{"formula": "K5AuBi2", "sg": "R-3m", "case": "neutral Au_Bi center, 32-atom supercell", "xc": "LDA", "remark": "doubtful: the moment doesn't fit the electron count, so bands are partly filled on this k-mesh", "total magnetic moment per cell [μ_B]": 1.071, "largest atomic spin magnetic moment [μ_B]": 0.209}
{"formula": "Ga2AlN3", "sg": "P-4m2", "case": "neutral Ga vacancy (site 1 of 3), 48-atom cell", "xc": "r²SCAN", "remark": "doubtful: the cell, or its vacuum, may be too small for this result", "total magnetic moment per cell [μ_B]": 1, "largest atomic spin magnetic moment [μ_B]": 0.398}
{"formula": "α-SrTa2O6", "case": "Ag_Sr center, 1 in every 4 substituted", "xc": "BEEF-vdW", "remark": "doubtful: the moment doesn't fit the electron count, so bands are partly filled on this k-mesh", "total magnetic moment per cell [μ_B]": 0.833, "largest atomic spin magnetic moment [μ_B]": 0.312}
{"formula": "Ti3SiO8", "sg": "P2/m", "case": "Bi substituting for Si, 1 in 4", "xc": "PBEsol", "total magnetic moment per cell [μ_B]": 0.999, "largest atomic spin magnetic moment [μ_B]": 0.141}